Simulation summary

According to DFT-r2SCAN, As$_{2}$PSc$_{3}$ (space group P$\bar{3}$m1, no. 164) has a single-crystal elastic constant C11 of 175 GPa, a single-crystal elastic constant C12 of 49.1 GPa, a single-crystal elastic constant C13 of 61.4 GPa, a single-crystal elastic constant C33 of 163 GPa, a single-crystal elastic constant C44 of 75.5 GPa and a single-crystal elastic constant C14 of 16.8 GPa. At the DFT-r2SCAN level, Ca2Zn2Ga3 (space group C2/m) shows a ΔE$_{f}$ of -0.38 eV atom⁻¹.